Calculated properties

When crystalline Mo3ZrC4 on a-Al2O3 is calculated with r²SCAN (remark: a learned potential made the glass), the work function of the separated electrode is 3.690 eV and the unrelaxed work of separation is 1.206 J/m^2.